Simulation summary

Crystal & System & Functional & Remark & Result \\
\hline
α-cristobalite SiO2(101) with 4.9 single silanols per nm² & reaction La-O-H* + GaMe3 → La-O-GaMe2* + CH4 (next cycle's ligand exchange; following O-H* + LaCp3 → O-La(C5H5)2* + CpH and then O-La(C5H5)2* + H2O → O-La(C5H5)(OH)* + CpH and then O-La(C5H5)(OH)* + H2O → O-La(OH)2* + CpH; the grafted La is bonded to two O and two OH of the surface), 1.63 nm² cell & transition-state theory on RPBE//r2SCAN+rVV10 & r2SCAN+rVV10 missed its lab check on barriers; the starting surface has a lower form & log10 of the rate constant of crossing the barrier in s⁻¹ (from the adsorbed state, 400 °C) 5.6 \\
(2×1) dimer reconstruction of silicon (100) bearing one chemisorbed hydrogen atom on each dimer atom & reaction Si-H* + Mg(EtCp)2 → Si-Mg(EtCp)* + EtCpH (ligand exchange on a hydrogen-ended surface), 1.18 nm² surface cell & transition-state theory on HSE06-D3(BJ)//r2SCAN+rVV10 with a ωB97M-V cluster correction & not checked against measurements & log10 of the rate constant of crossing the barrier in s⁻¹ (from the adsorbed state, 100 °C) -7.9; log10 of the rate constant of crossing the barrier in s⁻¹ (from the adsorbed state, 200 °C) -3.5; log10 of the rate constant of crossing the barrier in s⁻¹ (from the adsorbed state, 300 °C) -0.7; log10 of the rate constant of crossing the barrier in s⁻¹ (from the adsorbed state, 400 °C) 1.3 \\